DFT results

Si3Ge:Te (P-4m2, [Te] = 7.5×10²⁰ cm⁻³, 2.08% of Si sites), ordered alloy, periodic array of neutral dopants, site beside 2 Si and 2 Ge, at the undoped r2SCAN lattice, site symmetry mm2 by r²SCAN (remark: not checked against measurements; another form is close in energy, and other methods may prefer it) => spin–orbit coupling (SOC) contribution to the Fermi level position above the conduction band bottom for rigid-band filling of the pure host to the same electron density 0.000 eV
c-Ge (Fd-3m) at a substitutional Sb doping level of 8.1×10²⁰ cm⁻³ (atomic fraction 1.85%), periodic array of neutral dopants, at the undoped r2SCAN lattice, conduction band edge taken at L by r²SCAN (remark: not checked against measurements) => spin–orbit coupling (SOC) contribution to the Fermi level position above the conduction band bottom for rigid-band filling of the pure host to the same electron density 0.000 eV